According to DFT (r2SCAN), tetragonal BaCoS2 [P4/nmm] has a heat of formation of -1.41 eV atom⁻¹.
At the DFT (PBEsol) level, CsK2Ag3C6 (cesium potassium silver carbide) [C2/m] shows a heat of formation of 0.44 eV atom⁻¹.
At the HSE06+D3(BJ) level, Ag2IrBr6 [R-3] shows a heat of formation of -0.52 eV atom⁻¹.
At the r2SCAN+SOC level, WSnTe4 (tungsten tin telluride) [Cm] (remark: doubtful: it includes the strain energy of another functional's geometry) shows a heat of formation of 0.15 eV atom⁻¹.
At the DFT-LDA level, CaAs (calcium arsenide) [Fm-3m] shows a heat of formation of -0.81 eV atom⁻¹.
According to PET-OMat-S (machine-learned potential), Cs3SbBr6 [Fm-3m] has a heat of formation of -1.47 eV atom⁻¹.
According to rev-vdW-DF2, Nb2MoS2Se4 [P3m1] has a heat of formation of -0.87 eV atom⁻¹.
At the MS-B86bl level, Pb2CdSnSe4 (lead cadmium tin selenide) [R3m] (remark: doubtful: it includes the strain energy of another functional's geometry) shows a heat of formation of -0.42 eV atom⁻¹.
According to PET-OMat-S (machine-learned potential), Mn5Fe2Co7 intermetallic [P4/mmm] has a heat of formation of -0.06 eV atom⁻¹.
At the DFT (PBEsol) level, MnPdPtNi intermetallic [Pmmm] shows a heat of formation of -0.21 eV atom⁻¹.
At the RPA@r2SCAN level, TiRuRhIn intermetallic [F-43m] shows a heat of formation of -0.64 eV atom⁻¹.
At the r2SCAN+rVV10 level, In4N2PSb [R3m] shows a heat of formation of 0.06 eV atom⁻¹.
At the DFT (PBEsol) level, ZrFeCoGa intermetallic [F-43m] shows a heat of formation of -0.42 eV atom⁻¹.
According to MACE-MPA-0 (machine-learned potential), AlCo intermetallic [Pnma] has a heat of formation of -0.37 eV atom⁻¹. Experimentally, AlCo (Pm-3m) has a formation enthalpy of -110 kJ/mol, or -0.56 eV/atom.
According to hybrid DFT (HSE06), PbHOBr [P63mc] (remark: doubtful: it includes the strain energy of another functional's geometry) has a heat of formation of -1.09 eV atom⁻¹.
According to DFT (r2SCAN), Lu2InGa intermetallic [P4/mmm] has a heat of formation of -0.55 eV atom⁻¹.